## added nitrogen atom in amorphous Ru$_{72}$B$_{28}$, one cell, deepest site, nearby atoms: Ru (1.95, 1.97, 1.98, 1.98, 2.49 Å)
DFT (r2SCAN) results
remark: a learned potential made the glass
vibrational frequency of N in the fixed host (lowest of three modes): 489 cm⁻¹
vibrational frequency of N in the fixed host (middle of three modes): 547 cm⁻¹
vibrational frequency of N in the fixed host (highest of three modes): 701 cm⁻¹

## ZnS (space group F$\bar{4}$3m), Mg substituting for Zn at the S core of a 30° Shockley partial, Burgers vector 1/6⟨112⟩, line along ⟨110⟩, glide plane (111), core structure: glide set, unreconstructed, one defect per 15.2 Å of line
DFT (r2SCAN) results
remark: this method missed its lab check in Si
binding energy to the dislocation (positive if they attract, Fermi level 0.99 eV above the valence band): 0.19 eV
binding energy to the dislocation (positive if they attract, Fermi level 2.47 eV above the valence band): 0.19 eV

## InGaZnO4, recoiling O atom, layered, Ga/Zn-ordered structure, axes b < a < c, bonded to 3 In and 1 Zn, 182-atom cell at 0 K, kicked along [-0.74 1 -0.52], 51° from pointing at a bonded neighbour, on a line that passes 0.7 Å from the Ga atom 3.8 Å ahead, one trajectory after a recoil of 17.2 eV
r2SCAN molecular dynamics results
remark: may be off, as a trajectory didn't conserve energy well
distance of the struck atom from its site (at 28.66 fs): 2.73 Å
distance of the struck atom from its site (at 42.84 fs): 2.79 Å
distance of the struck atom from its site (at 62.71 fs): 2.52 Å
distance of the struck atom from its site (at 93.98 fs): 2.33 Å
distance of the struck atom from its site (at 140.2 fs): 2.60 Å
distance of the struck atom from its site (at 210.94 fs): 2.61 Å

## P on Se's site beside P on Se's site in the same plane in free-standing monolayer 2H-WSe$_2$
r2SCAN+rVV10 results
remark: a lower bound, as the guest's own compounds aren't counted; not checked against measurements
formation energy when neutral (W-rich, with P from black P): 1.30 eV
formation energy when neutral (Se-rich, with P from black P): 2.92 eV

## graphene (free-standing) with a divacancy whose 4 rim atoms are O instead of C, plus one F atom, TS geometry for crossing the membrane
HSE06-D3(BJ) on r2SCAN+rVV10 geometries results
remark: the spin state depends on the k-mesh
net spin moment: 1 μB

## bare Pt(111), F atom (bonded to Pt of the surface) of the adsorbed product of the step WF6 → WF5* + F*, coverage 0.94 per nm²
r2SCAN ΔSCF on r2SCAN+rVV10 geometries results
remark: not checked against measurements; the program warned about the relaxation's electronic state; the product may have lower forms
core-level F 1s binding-energy shift (relative to F bonded to W in gaseous WF6, after adding the adsorbate-free surface's work function): -6.33 eV
initial-state part of the F 1s shift (relative to F bonded to W in gaseous WF6, after adding the adsorbate-free surface's work function): -2.79 eV
final-state (screening) part of the F 1s shift (relative to F bonded to W in gaseous WF6, after adding the adsorbate-free surface's work function): -3.54 eV

## amorphous In-Ga-Zn oxide (In:Ga:Zn = 4:1:1), mean spectrum of 8 random O atoms, defect-free, quenched sample 7, 1 eV broadening, energy scale calibrated to ZnO's measured peak
r2SCAN with a full core hole results
remark: such values missed their lab check; a learned potential made the glass
onset of the O K-edge absorption (where the cross-section reaches 0.25 Mb): 531.59 eV
centroid of the O K-edge absorption (over 528 to 548 eV): 538.28 eV
peak energy of the O K-edge absorption (1st of 2 peaks): 533.7 eV
peak energy of the O K-edge absorption (2nd of 2 peaks): 537.9 eV

## a-GaZnO (Ga:Zn = 1:1), Zn atom (with a share of the trapped electrons; neighbours O at 2.03, 2.08 and 2.09 Å; nearest metal Ga at 2.50 Å; 1.66 Å from the defect) at an O vacancy holding one H (charge -1; as H on metal; the missing O was bonded to 2 Ga and 1 Zn; nearest metals Zn at 1.7 Å, Ga at 1.7 Å, Ga at 2.1 Å, Zn at 3.4 Å and Ga at 3.5 Å)
LAK on r2SCAN geometries results
remark: such values missed their lab check; a learned potential made the glass; metals trap two of the electrons
quadrupole coupling C_Q of ⁶⁷Zn: -17.8 MHz
field-gradient asymmetry η: 0.40

## bare (110)-oriented Mo, band of the C-C stretch of CH2 bonded to C and two Mo (mixed with the wag of CH2 bonded to C and two Mo; one mode per cell) at the reacting site after the step Et* → CH2=CH2* + H* (earlier: Et is adsorbed alone), slab model with a cell area of 1.1 nm²
r2SCAN+rVV10 results
remark: not checked against measurements; the product may have lower forms
infrared intensity (per cell, field normal to the surface): 0.5 km/mol

## Ir self-diffusion along the coincidence interface of Ir(111) with bcc Ta(110), 6:5 surface unit cells, twist angle 19.5°, in-plane strain in Ta of 0.8% and -1.3%
RPBE results
remark: the same calculation in r2SCAN missed its lab check; an idealized interface; metastable, as the host can rebuild around the defect
migration barrier of the Ir vacancy (along [-101]): 1.36 eV
migration barrier of the Ir vacancy (along [1-21]): 1.41 eV

## bare β-Ga2O3(010), Cl atom (bonded to Hf; Cl-Hf 2.36 Å) of intact adsorbed HfCl4, coverage 0.73 per nm²
r2SCAN+rVV10 results
remark: the surface is metastable, as it has a lower form; at best metastable, as a reacted form is lower; a bond of the surface opens
height above the adsorbate-free surface's top heavy atom: 4.0 Å

## Au diffusion within the Σ5 symmetric tilt grain boundary with (310) boundary plane and [001] tilt axis in fcc Rh
RPBE results
remark: the same calculation in r2SCAN missed its lab check; may depend on the cell's width
migration barrier of the Au interstitial or interstitialcy (along [001]): 0.84 eV
migration barrier of the Au interstitial or interstitialcy (along [1-30]): 1.00 eV